Computed values

Q: What does r2SCAN+rVV10 give for a-(SiO2)0.7(ZnO)0.3 (remark: a learned potential made the glass; this method failed its lab check; its conductivities tend to be low)?
A: The Allen-Feldman thermal conductivity (600 K) is 0.850 W/(m K).

Task: estimate the r²SCAN result for amorphous Al53Ge36Sr11 oxide (remark: a learned potential made the glass).
Answer: static dielectric constant 9.251

Q: What does r2SCAN+rVV10 give for amorphous Hf65Ti35 oxide (remark: a learned potential made the glass; this method failed its lab check; its conductivities tend to be low)?
A: The Allen-Feldman thermal conductivity (100 K) is 0.403 W/(m K), the Allen-Feldman thermal conductivity (150 K) is 0.580 W/(m K), the Allen-Feldman thermal conductivity (200 K) is 0.719 W/(m K), the Allen-Feldman thermal conductivity (250 K) is 0.822 W/(m K), the Allen-Feldman thermal conductivity (400 K) is 0.993 W/(m K) and the Allen-Feldman thermal conductivity (500 K) is 1.05 W/(m K).

Q: What does HSE06 give for a Cl substitutional on O in a-O62.5Al25Hf12.5 (remark: this method failed its lab check; a learned potential made the glass; the carrier often lies away from the defect)?
A: The standard deviation over sites of the transition level above valence band (+1/0) is 0.27 eV, the standard deviation over sites of the transition level above valence band (0/-1) is 0.40 eV and the standard deviation over sites of the transition level above valence band (+1/-1) is 0.21 eV.